Computed values

Within HSE, VNiGa [P6_3/mmc, hexagonal] is found to have a DOS within ~0.2 eV of E_F of 0.648 states/eV per atom, a Voigt–Reuss–Hill shear modulus of 64.09 GPa, an E_Hill of 172.5 GPa, a C11 of 333.5 GPa, a C12 of 150.0 GPa and a C13 of 114.8 GPa.
Cu2Ge [Fm-3m, cubic] was studied in LDA, where its DOS within ~0.2 eV of E_F equals 0.362 states/eV per atom, its average electron speed at the Fermi level equals 10.79 10⁵ m/s, its Voigt–Reuss–Hill shear modulus equals 21.35 GPa, its E_Hill equals 60.72 GPa, its C11 equals 146.1 GPa and its C12 equals 122.6 GPa.
Zn2In2GaGe [P1] (+1.6% biaxial strain in the (001) plane) was studied in HISS+SOC, where its DOS within ~0.2 eV of E_F equals 0.293 states/eV per atom.
Within HSE, Sr4AuIn3 [Pmm2, orthorhombic] is found to have a DOS within ~0.2 eV of E_F of 0.596 states/eV per atom.
Within r2SCAN+rVV10, Ta5W3 [R32, rhombohedral] (+1% strain applied along the [0001] axis) is found to have a DOS within ~0.2 eV of E_F of 1.012 states/eV per atom.
TiNi5As [P4/mmm, tetragonal] was studied in r²SCAN, where its DOS within ~0.2 eV of E_F equals 0.445 states/eV per atom.
Within HSE12s, UCuP2 [I4/mmm, tetragonal] (under biaxial strain of +3% in the (001) plane) is found to have a DOS within ~0.2 eV of E_F of 0.197 states/eV per atom, a spin polarisation in the vicinity of the Fermi level of 24.75 % and a largest atomic spin magnetic moment of 1.846 μ_B.
ScAs [P63/mmc] was studied in HSE, where its DOS within ~0.2 eV of E_F equals 0.088 states/eV per atom.